HfSTe (R-3m), at 2 GPa; r2SCAN+rVV10; unit-cell parameter a 3.754 Å; unit-cell edge length c 37.26 Å; density 7.410 g/cm^3; mean nearest-neighbour distance 2.639 Å; shortest Hf nearest-neighbour distance 2.524 Å; distance from hafnium to the furthest atom in its first coordination sphere 2.524 Å
Ta2Nb3Ti2 (R-3m); rVV10; calculated energy gap 0.00 eV
Ca2Hf2ZrO8 (C2/m); r2SCAN meta-GGA; heat of formation -3.69 eV/atom
Ni2AgCu2Al5 (C2/m), +2.4% biaxial strain in the (010) plane; DFT (PBEsol); atomic volume 14.3 A^3/atom
InTiTe2 (No. 123); HSE06 hybrid DFT; calculated energy gap 0.00 eV
IrTl2SbO8 (No. 65); r2SCAN meta-GGA; heat of formation -1.00 eV/atom
Hf2NbMo3 (No. 166), (0001)-plane biaxial strain: -2%; MVS; density of states within about 0.2 eV of the Fermi energy 0.517 states/eV per atom
NaMg4PAs2 (No. 123); DFT (PBEsol) (remark: doubtful); relative permittivity εr (electronic contribution, averaged over directions) 8.856; n_avg (long-wavelength limit, mean over directions) 2.976
ZnCu7 (No. 225); rVV10; atomic volume 12.3 A^3/atom
MnCu7 (No. 139); DFT (PBEsol); total magnetic moment per atom 0.00 μB per atom
WMo2Se6 (P-6m2), -3% biaxial strain in the (0001) plane; GFN1-xTB (tight binding) (remark: doubtful: it relaxed to a cell whose proportions differ from the given one's by over 8%); directionally averaged hole effective mass (harmonic mean) 1.135 m₀; ΔE vs. the undeformed cell 19.48 meV atom⁻¹; average in-plane stress (tensile positive) -5.424 GPa
In2Al4AsPSb4 (Cm), +3.38% shear strain between [001] and [010]; PET-OMAD-S (machine-learned potential); ΔE vs. the undeformed cell 2.483 meV atom⁻¹; shear stress τ 0.830 GPa
IrPb2 (No. 225); MACE-MPA-0 (machine-learned potential); atomic volume 25.1 A^3/atom
ScIrFeB2 (I-4m2); r2SCAN meta-GGA; unit-cell parameter a 3.563 Å; unit-cell edge length c 9.031 Å; density 9.114 g/cm^3; mean nearest-neighbour distance 2.166 Å
Cr3Re4 (No. 139); optPBE-vdW; density of states within about 0.2 eV of the Fermi energy 1.094 states/eV per atom
Ca2ZnNSb (No. 11); MGGAC; electron band mass 0.67 m₀